## CuCl(110), reaction Cu* + CNCH3(g) → Cu(CNCH3)* at a top Cu atom (originally bonded to 3 Cl), 1.60 nm² cell
RPBE//r2SCAN+rVV10 results
remark: not checked against measurements; the whole slab distorted, so it may not be the real surface
reaction energy of ligand uptake: -0.88 eV

## fluorinated bixbyite In₂O₃(111) with 3.4 F/nm², reaction In* + F* + Al(CH3)3(g) → In(CH3)* + AlF(CH3)2(g) at a top In atom (originally bonded to 3 O and 3 F), 1.78 nm² supercell
RPBE//r2SCAN+rVV10 results
remark: not checked against measurements; a state may be metastable
reaction energy of ligand uptake: -0.03 eV

## fluorinated m-HfO₂(1̄11) with 18.3 F/nm², reaction Hf* + F* + C2H6(g) → Hf(C2H5)* + HF(g) at a top Hf atom (originally bonded to already come out onto the surface, 6.3 Å from its site, and has 6 F), 1.31 nm² supercell with the surface rebuilt
rev-vdW-DF2//r2SCAN+rVV10 results
remark: not checked against measurements; the surface has many rebuilt forms, and lower ones may exist; the surface is metastable, as it has a lower form
reaction energy of ligand uptake: 2.33 eV

## LaF3(0001), reaction La(CH3)* + F* + Al(CH3)3(g) → La(CH3)2* + AlF(CH3)2(g) at a top La atom (originally bonded to 9 F), 1.33 nm² cell
RPBE//r2SCAN+rVV10 results
remark: not checked against measurements
reaction energy of ligand uptake: 1.08 eV

## (112̄0) face of alpha-AlF₃, reaction Al* + F* + SiH4(g) → AlH* + SiH3F(g) at a top Al atom (originally bonded to 5 F), 1.39 nm² supercell
r2SCAN+rVV10 results
remark: not checked against measurements
reaction energy of ligand uptake: 0.62 eV

## a-Al₂O₃ with 7.2 F/nm², reaction AlI* + F* + HI(g) → AlI2* + HF(g) at a top Al atom (originally bonded to 2 O and 2 F), 1.11 nm² supercell
RPBE//r2SCAN+rVV10 results
remark: not checked against measurements; a state may be metastable; one patch of a glass that a learned potential made; the surface is metastable, as it has a lower form
reaction energy of ligand uptake: 0.47 eV

## fluorinated monoclinic ZrO2(-111), with 18.0 F per nm², reaction Zr* + F* + CH4(g) → Zr(CH3)* + HF(g) at a top Zr atom (originally bonded to already come out onto the surface, 6.4 Å from its site, and has 6 F), in a rebuilt form of the surface, 1.33 nm² cell
HSE06-D3(BJ)//r2SCAN+rVV10 results
remark: not checked against measurements; includes a rearrangement of the surface; the surface has many rebuilt forms, and lower ones may exist; the surface is metastable, as it has a lower form
reaction energy of ligand uptake: 2.52 eV

## Co(0001) with one atom added on the surface, reaction Co* + HCOOH(g) → Co(HCOO)* + 0.5 H2(g) at the added Co atom (originally bonded to 3 Co), 1.31 nm² supercell
RPBE//r2SCAN+rVV10 results
remark: not checked against measurements; a state may be metastable
reaction energy of ligand uptake: -0.72 eV

## (010) surface of fluorinated β-Ga₂O₃, 11.6 F atoms/nm², reaction Ga* + F* + Al(CH3)3(g) → Ga(CH3)* + AlF(CH3)2(g) at a top Ga atom (originally bonded to 3 F and 2 O), 1.37 nm² supercell
HSE06-D3(BJ)//r2SCAN+rVV10 results
remark: not checked against measurements; the surface is metastable, as it has a lower form
reaction energy of ligand uptake: -1.35 eV

## HfF4(100), reaction Hf(C2H5)3* + F* + Zn(C2H5)2(g) → Hf(C2H5)4* + ZnF(C2H5)(g) at a top Hf atom (originally bonded to 6 F), 1.52 nm² cell
RPBE//r2SCAN+rVV10 results
remark: not checked against measurements
reaction energy of ligand uptake: 1.81 eV

## (100) HfF₄, reaction Hf* + F* + Al(CH3)3(g) → Hf(CH3)* + AlF(CH3)2(g) at a top Hf atom (originally bonded to 6 F), 1.52 nm² supercell
ωB97M-V//r2SCAN+rVV10 results
remark: not checked against measurements
reaction energy of ligand uptake: 0.14 eV

## ScF₃(100) (5-fold-coordinated site), reaction Sc(NMe2)* + F* + HNMe2(g) → Sc(NMe2)2* + HF(g) at a top Sc atom (originally bonded to 5 F), 1.62 nm² supercell
RPBE//r2SCAN+rVV10 results
remark: not checked against measurements; a state may be metastable
reaction energy of ligand uptake: 2.38 eV

## NiCl2(10-14), reaction Ni* + Cl* + CH3SH(g) → Ni(SCH3)* + HCl(g) at a top Ni atom (originally bonded to 5 Cl), 1.44 nm² cell
r2SCAN+rVV10 results
remark: not checked against measurements
reaction energy of ligand uptake: 0.02 eV

## fluorinated (101̄0) facet of wurtzite-phase ZnO carrying 11.9 F per square nanometre, reaction Zn* + F* + Hacnac(g) → Zn(acnac)* + HF(g) (acnac = 4-iminopent-2-en-2-olate) at a top Zn atom (originally bonded to 4 F and 1 O), 1.34 nm² supercell
ωB97M-V//r2SCAN+rVV10 results
remark: not checked against measurements; the surface is metastable, as it has a lower form
reaction energy of ligand uptake: -0.65 eV

## GaF₃(011̄2) (5-fold-coordinated site), reaction Ga* + F* + Si(CH3)3(OCH3)(g) → Ga(OCH3)* + SiF(CH3)3(g) at a top Ga atom (originally bonded to 5 F), 2.01 nm² supercell
HSE06-D3(BJ)//r2SCAN+rVV10 results
remark: not checked against measurements
reaction energy of ligand uptake: -0.74 eV

## clean NiO(100), reaction Ni(Me2amd)* + H(Me2amd)(g) → Ni(Me2amd)2* + H* (on O) (Me2amd = N,N'-dimethylacetamidinate) at a top Ni atom (originally bonded to 5 O), 1.38 nm² supercell
HSE06-D3(BJ)//r2SCAN+rVV10 results
remark: not checked against measurements; crowded by its periodic images
reaction energy of ligand uptake: -0.80 eV

## rutile SnO₂(110) fluorinated to a coverage of 9.3 F atoms/nm², reaction Sn(hfac)* + F* + Hhfac(g) → Sn(hfac)2* + HF(g) at a top Sn atom (originally bonded to 5 O and 1 F), 1.29 nm² supercell
HSE06-D3(BJ)//r2SCAN+rVV10 results
remark: not checked against measurements; a state may be metastable; crowded by its periodic images; sensitive to the slab's thickness
reaction energy of ligand uptake: 1.85 eV

## amorphous-state ZrF₄, reaction ZrCl* + F* + SiCl4(g) → ZrCl2* + SiFCl3(g) at a top Zr atom (originally bonded to 6 F), 1.39 nm² supercell
rev-vdW-DF2//r2SCAN+rVV10 results
remark: not checked against measurements; a state may be metastable; one site of one small amorphous model
reaction energy of ligand uptake: 0.09 eV

## (100) LiF, reaction Li* + F* + H(Me2amd)(g) → Li(Me2amd)* + HF(g) (Me2amd = N,N'-dimethylacetamidinate) at a top Li atom (originally bonded to 5 F), 1.18 nm² supercell
ωB97M-V//r2SCAN+rVV10 results
remark: not checked against measurements
reaction energy of ligand uptake: 2.14 eV

## fluorinated monoclinic ZrO2(-111), with 18.0 F per nm², reaction Zr(C2H5)3* + F* + C2H6(g) → Zr(C2H5)4* + HF(g) at a top Zr atom (originally bonded to already come out onto the surface, 6.4 Å from its site, and has 6 F), in a rebuilt form of the surface, 1.33 nm² cell
rev-vdW-DF2//r2SCAN+rVV10 results
remark: not checked against measurements; includes a rearrangement of the surface; the surface has many rebuilt forms, and lower ones may exist; the surface is metastable, as it has a lower form
reaction energy of ligand uptake: 2.74 eV

## amorphous-state AlOF, reaction Al(NMe2)* + F* + HNMe2(g) → Al(NMe2)2* + HF(g) at a top Al atom (originally bonded to 4 F and 2 O), 1.39 nm² supercell with the surface rebuilt
rev-vdW-DF2//r2SCAN+rVV10 results
remark: not checked against measurements; one site of one small amorphous model
reaction energy of ligand uptake: 0.76 eV

## YF3(010), reaction Y(NMe2)* + F* + Ga(NMe2)3(g) → Y(NMe2)2* + GaF(NMe2)2(g) at a top Y atom (originally bonded to 8 F), 1.66 nm² cell
ωB97M-V//r2SCAN+rVV10 results
remark: not checked against measurements; a state may be metastable
reaction energy of ligand uptake: 0.80 eV

## pristine rutile TiO₂(110), reaction Ti* + CH3COOH(g) → Ti(CH3COO)* + H* (on O) at a top Ti atom (originally bonded to 5 O), 1.15 nm² supercell
r2SCAN+rVV10 results
remark: not checked against measurements; sensitive to the slab's thickness
reaction energy of ligand uptake: -2.29 eV

## (101̄4) MnCl₂, reaction Mn(acac)* + Cl* + Hacac(g) → Mn(acac)2* + HCl(g) at a top Mn atom (originally bonded to 5 Cl), 1.58 nm² supercell
r2SCAN+rVV10 results
remark: not checked against measurements
reaction energy of ligand uptake: 0.08 eV